Formula & Theory & Remark & Result \\
\hline
amorphous In–Ge–Se (13 at.% In, 22 at.% Ge and 65 at.% Se) & r²SCAN+rVV10 & a learned potential made the glass & harmonic heat capacity (500 K) 0.298 J/(g K); harmonic heat capacity (600 K) 0.299 J/(g K) \\
amorphous SiO$_2$-CaO-Na$_2$O-MgO (13.2 mol% Na$_2$O, 10.4 mol% CaO and 5.9 mol% MgO, balance SiO$_2$) & r²SCAN+rVV10 & a learned potential made the glass & harmonic heat capacity (500 K) 0.986 J/(g K); harmonic heat capacity (600 K) 1.04 J/(g K) \\
amorphous SiLaAlO$_{x}$N$_{y}$ (Si:La:Al = 81:14:5, O:N = 81:19) & r²SCAN+rVV10 & a learned potential made the glass & harmonic heat capacity (500 K) 0.769 J/(g K); harmonic heat capacity (600 K) 0.817 J/(g K) \\
amorphous Zr–Co (67 at.% Zr and 33 at.% Co) & DFT (r2SCAN) & a learned potential made the glass & harmonic heat capacity (100 K) 0.219 J/(g K); harmonic heat capacity (150 K) 0.263 J/(g K); harmonic heat capacity (200 K) 0.282 J/(g K); harmonic heat capacity (250 K) 0.291 J/(g K); harmonic heat capacity (300 K) 0.297 J/(g K); harmonic heat capacity (400 K) 0.302 J/(g K) \\
amorphous Cu–Zr (58 at.% Cu and 42 at.% Zr) & DFT (r2SCAN) & a learned potential made the glass & harmonic heat capacity (100 K) 0.229 J/(g K); harmonic heat capacity (150 K) 0.278 J/(g K); harmonic heat capacity (200 K) 0.299 J/(g K); harmonic heat capacity (250 K) 0.310 J/(g K); harmonic heat capacity (300 K) 0.317 J/(g K); harmonic heat capacity (400 K) 0.323 J/(g K) \\
amorphous Ga–As–Se (17 at.% Ga, 48 at.% As and 35 at.% Se) & r²SCAN+rVV10 & a learned potential made the glass; the alloy has partly unmixed & harmonic heat capacity (500 K) 0.324 J/(g K); harmonic heat capacity (600 K) 0.326 J/(g K) \\
amorphous Ti84Te16 oxide & r²SCAN+rVV10 & a learned potential made the glass & harmonic heat capacity (100 K) 0.223 J/(g K); harmonic heat capacity (150 K) 0.353 J/(g K); harmonic heat capacity (200 K) 0.457 J/(g K); harmonic heat capacity (250 K) 0.535 J/(g K); harmonic heat capacity (300 K) 0.593 J/(g K); harmonic heat capacity (400 K) 0.668 J/(g K) \\
amorphous Zn$_{0.6}$In$_{0.3}$W$_{0.1}$O$_x$ & r²SCAN+rVV10 & a learned potential made the glass & harmonic heat capacity (500 K) 0.469 J/(g K); harmonic heat capacity (600 K) 0.482 J/(g K) \\
amorphous Hf60Al20Zr20 oxide & r²SCAN+rVV10 & a learned potential made the glass & harmonic heat capacity (500 K) 0.397 J/(g K); harmonic heat capacity (600 K) 0.411 J/(g K) \\
amorphous La61Ti39 oxide & r²SCAN+rVV10 & a learned potential made the glass & harmonic heat capacity (500 K) 0.469 J/(g K); harmonic heat capacity (600 K) 0.481 J/(g K) \\
amorphous B61C31N8 at 1.539 g/cm³ & r²SCAN+rVV10 & a learned potential made the glass & harmonic heat capacity (500 K) 1.55 J/(g K); harmonic heat capacity (600 K) 1.70 J/(g K) \\
amorphous Si$_{0.72}$Li$_{0.28}$O$_x$ & r²SCAN+rVV10 & a learned potential made the glass & harmonic heat capacity (100 K) 0.295 J/(g K); harmonic heat capacity (150 K) 0.469 J/(g K); harmonic heat capacity (200 K) 0.615 J/(g K); harmonic heat capacity (250 K) 0.735 J/(g K); harmonic heat capacity (300 K) 0.834 J/(g K); harmonic heat capacity (400 K) 0.982 J/(g K) \\